With DFT (r2SCAN), we obtain for Al5Zn in Pmma a ρ of 3.491 g cm⁻³, a mean nearest-neighbor separation of 2.712 Å, an a-axis lattice constant of 8.978 Å, a lattice parameter b of 2.753 Å, a unit-cell parameter c of 7.709 Å and a mean distance between the Al site and its first-shell neighbors of 2.843 Å.